Computed values

[r²SCAN+rVV10] SbBr3 (space group R-3c): quadrupolar coupling at the ¹²¹Sb nucleus = 0.43 mm/s
[r²SCAN+rVV10] GdSbBr6 (space group R3): quadrupolar coupling at the ¹²¹Sb nucleus = 0.17 mm/s